DFT results

Formula	Space group	Case	Theory	Remark	Substitution energy [eV]
Fe6BGe2	P-62m	Sb substituting for Ge, 1 in 6	r2SCAN	-	1.4
TaNi3	P63/mmc	Nb substituting for Ta, 1 in 6	r2SCAN	-	0.2
kyanite (Al$_{2}$SiO$_{5}$)	-	$\mathrm{Zn_{Al}}$ defect (site 2 of 4), 1/8 substitution	r2SCAN	-	6.5
Al$_{6}$C$_{3}$N$_{2}$	R$\bar{3}$m	$\mathrm{Ga_{Al}}$ defect (next to 3 C), 1/24 substitution	LDA	doubtful: it includes the strain energy of another functional's geometry	1.4
tin germanide SnGe$_{2}$	I$\bar{4}$m2	$\mathrm{Al_{Ge}}$ defect (next to 4 Sn), 1/20 substitution	PBEsol	-	0.5
Ti$_{4}$Fe$_{3}$Pd intermetallic	P4/mmm	$\mathrm{Al_{Fe}}$ defect (site 1 of 3), 1/12 substitution	MACE-MPA-0 (machine-learned potential)	-	0.4
BaYP$_{2}$O$_{8}$	P$\bar{3}$m1	$\mathrm{N_{O}}$ defect (1-fold site), 1/24 substitution	r2SCAN	-	4.8
wurtzite AlN	P6$_{3}$mc	$\mathrm{Au_{Al}}$ defect, 1/36 substitution	r2SCAN	-	8.7
zirconium silicide Zr$_{5}$Si$_{4}$	P6$_{3}$/mcm	$\mathrm{As_{Si}}$ defect (13-fold site), 1/16 substitution	HSE06	-	-0.9
silver indium selenide AgInSe$_{2}$	R$\bar{3}$m	$\mathrm{Pt_{Ag}}$ defect, 1/7 substitution	r2SCAN	-	1.0
LaIrSn intermetallic	P31m	$\mathrm{In_{Sn}}$ defect, 1/9 substitution	HSE06	-	0.5
Ru5Pt	P-62m	Au substituting for Ru (next to 3 Pt and 9 Ru), 1 in 30	optPBE-vdW	doubtful: it includes the strain energy of another functional's geometry	1.5
ordered Cd$_{0.8}$Hg$_{0.2}$S$_{0.8}$Se$_{0.2}$	P1	$\mathrm{Cl_{S}}$ defect (site 4 of 4), 1/16 substitution	HSE06	doubtful: it includes the strain energy of another functional's geometry	0.3
Ir2Co2PtAl5	P-1	Ga substituting for Al (next to 6 Al, 3 Co, 4 Ir and 1 Pt), 1 in 15	PBEsol	-	0.8
Nb3Mo3PtAl	R3	Hg substituting for Al, 1 in 4	PET-MAD-S 1.6 (machine-learned potential)	-	2.1
L12 PtNi$_{3}$	Pm$\bar{3}$m	$\mathrm{Ta_{Ni}}$ defect, 1/24 substitution	SevenNet-l3i5 (machine-learned potential)	-	-1.8
ordered Cd$_{0.25}$Zn$_{0.75}$S$_{0.75}$Te$_{0.25}$	Cm	$\mathrm{Bi_{S}}$ defect (site 3 of 3), 1/12 substitution	MACE-MPA-0 (machine-learned potential)	-	2.1
Mo4SSe2Te5	Cm	N substituting for Se (site 2 of 2), 1 in 4	LDA	doubtful: it includes the strain energy of another functional's geometry	0.8
niobium oxide NbO	Pm$\bar{3}$m	$\mathrm{As_{Nb}}$ defect, 1/12 substitution	HSE06	-	2.9
famatinite-type Cu$_{3}$SbSe$_{4}$	-	$\mathrm{Bi_{Sb}}$ defect, 1/4 substitution	BEEF-vdW	-	0.0
NaO$_{3}$Cl	P2$_{1}$3	$\mathrm{Li_{Na}}$ defect, 1/8 substitution	r2SCAN+D4	-	0.1
manganese cobalt silicide Mn$_{3}$Co$_{4}$Si	I4/mmm	$\mathrm{Ti_{Mn}}$ defect (site 1 of 2), 1/12 substitution	PBEsol	-	-1.0
calcium bismuth zirconium oxide CaBi$_{2}$ZrO$_{6}$	R3	$\mathrm{Cd_{Bi}}$ defect (site 2 of 2), 1/8 substitution	LDA	doubtful: it includes the strain energy of another functional's geometry	1.7
NbMo$_{11}$Al$_{4}$ intermetallic	Amm2	$\mathrm{Ga_{Al}}$ defect (next to 11 Mo and 1 Nb), 1/8 substitution	r2SCAN+rVV10	-	0.2
La$_{5}$Zn$_{3}$ intermetallic	P4/mmm	$\mathrm{Al_{Zn}}$ defect (site 1 of 2), 1/12 substitution	PET-MAD-S 1.6 (machine-learned potential)	-	-0.3
Au$_{2}$Cu$_{2}$Sn intermetallic	I4mm	$\mathrm{Pd_{Au}}$ defect (10-fold site), 1/10 substitution	r2SCAN+SOC	-	-0.3
calcium palladium silicide Ca$_{2}$Pd$_{2}$Si	Fdd2	$\mathrm{Sc_{Ca}}$ defect, 1/12 substitution	HSE06	-	0.4
PtSi$_{4}$P$_{4}$	P1	$\mathrm{Ge_{Si}}$ defect (site 4 of 4), 1/16 substitution	HSE06	doubtful: the cell isn't fully relaxed	0.4
La$_{4}$Sn$_{3}$ intermetallic	I$\bar{4}$3d	$\mathrm{Sb_{Sn}}$ defect, 1/12 substitution	BEEF-vdW	doubtful: it includes the strain energy of another functional's geometry	-0.8
IrAg$_{2}$Zn$_{5}$ intermetallic	C2/m	$\mathrm{Pt_{Ir}}$ defect, 1/4 substitution	N12	doubtful: it includes the strain energy of another functional's geometry	-0.5
Ti$_{3}$Ag$_{2}$ intermetallic	I4/mmm	$\mathrm{Zn_{Ag}}$ defect, 1/18 substitution	HSE06	doubtful: the cells may differ in a second way, such as a distortion that only some of them made, so their differences needn't come from the stated change	-0.7
TiSnS$_{2}$Se$_{2}$	P$\bar{3}$m1	$\mathrm{Al_{Ti}}$ defect, 1/4 substitution	LDA	doubtful: it includes the strain energy of another functional's geometry	1.6